DFT results

Si(110) with each surface Si atom capped by one hydrogen atom, reaction Si-H* + InMe3 → Si-InMe2* + CH4 (ligand exchange on a hydrogen-ended surface), cell area 1.25 nm²
functional: rev-vdW-DF2//r2SCAN+rVV10
remark: not checked against measurements
activation energy E_a measured from the adsorbed state: 1.18 eV
transition state energy E_TS referenced to the non-interacting reactants: 0.72 eV
back-reaction barrier from the surface-bound products: 2.02 eV
maximum rise in energy from any state to a later one on the full reaction and desorption profile: 1.18 eV

α-aluminium oxide [R-3c, No. 167], (Zr_Al–Ga_Al) defect complex, charge 0, spin 1/2, about C1 symmetry, nucleus: Al with 6 O at 1.80 to 2.00 Å, 3.25 Å from the atom with the most spin
functional: r2SCAN on HSE06 geometries
remark: this charge is never the stable one; the isotropic part lacks core polarization
isotropic hyperfine parameter a for ²⁷Al: 14.7 MHz
²⁷Al anisotropic hyperfine constant b (A∥ = a + 2b): 0.80 MHz

reaction of adsorbed cyclo[CH(O)CHCHCHCHCH] with adsorbed O to adsorbed cyclo[CCHCH(O)CHCHCH] and OH on W(110)
functional: RPBE//rev-vdW-DF2
energy barrier measured from the isolated adsorbed reactants: 1.62 eV

HCOO adsorbed on the (10-15) surface of ruthenium precovered with 0.6 p-cymene per nm², 1.69 nm² cell, cymene: p-cymene
functional: r2SCAN+rVV10//rev-vdW-DF2
remark: the same calculation in rev-vdW-DF2 missed its lab check on clean surfaces; the search may have missed a lower arrangement of the layer; the clean surface's cell may differ in width
ΔE_ads relative to the clean surface (positive = weaker adsorption): 0.09 eV

in-layer Pt interstitial defect in free-standing ML 2H-MoTe₂
functional: r2SCAN+rVV10
remark: such values missed their lab check
acceptor level (0/−) above E_v: 1.00 eV
acceptor level (0/−) below E_c: 0.18 eV
Fermi-level position of the 0/-1 charge-state transition, with the vacuum level as zero: -4.08 eV
double acceptor level (−/2−) above E_v: 1.60 eV
double acceptor level (−/2−) below E_c: -0.43 eV
Fermi-level position of the -1/-2 charge-state transition, with the vacuum level as zero: -3.47 eV

substitutional Al on an In site near the amorphous HfO₂/amorphous In₃GaZn₂O₈ interface, within a-In₃GaZn₂O₈, 0.6 Å beyond interface 2, first shell of 6 O
functional: TASK
remark: one site in one model; shallow levels aren't counted
charge state stable throughout the band gap of amorphous In₃GaZn₂O₈: 0.00 e

amorphous SiO2 with 2.1 OSiMe3 and 2.1 OH per nm², etch step (*O)3Si(OSi(CH3)3) + HF(g) + HF(g) → (*O)3SiF + HF(g) + Si(CH3)3(OH)(g) (HF replacing OSi(CH3)3, with a second HF as the proton's relay), at the Si that starts bonded to O at 1.59, O at 1.61, O at 1.65 and O at 1.65 Å, whose 1.59 Å bond breaks, 1.45 nm² cell
functional: r2SCAN+rVV10
remark: one patch of a glass that a learned potential made; one site of one small amorphous model
zero-point energy term ΔZPE in the reaction barrier from the adsorbed state: -0.07 eV
ZPE correction to the transition-state energy relative to the separated reactants: 0.08 eV
change in zero-point energy on co-adsorption of the two molecules before they react: 0.16 eV

aluminum [Fm-3m, No. 225], random distribution of Sn on the Al sublattice, concentration of 5.8 per 100 host sites, no thermal vibrations, isotropic average
functional: PBEsol + Kubo-Greenwood
residual electrical resistivity: 2.1 μΩ·cm
residual resistivity per unit defect concentration: 0.36 μΩ cm per % of sites